compound  symmetry  method  theoretical spin-resolved band gap (one channel) [eV]
CuMnTe2 (copper manganese telluride)  P-4m2, tetragonal  HSE  2.66
Ba3Ni2NpO9 (barium nickel neptunium oxide)  P-3m1, trigonal  HSE  3.85
K3Zn2O4  C2/c  HSE  4.40
CaSc3(BO3)4  R32  HSE  6.92
FrMn2F6  Fd-3m  HSE  8.86
Np2AmO6 (neptunium americium oxide)  P-3m1, trigonal  HSE  5.34
Sr3CrNb2O9  P-3m1  HSE  3.84
Cs2LiCu2Br6 (cesium lithium copper bromide)  C2/m, monoclinic  HSE  4.29
Ag5CuBr8 (silver copper bromide)  I-4, tetragonal  HSE  2.86
SrZn2F7 (strontium zinc fluoride)  Cmmm, orthorhombic  HSE  7.76
LiCu5F12 (lithium copper fluoride)  Cmmm, orthorhombic  HSE  7.12
BaCu2RhF8 (barium copper rhodium fluoride)  C2/m, monoclinic  HSE  4.26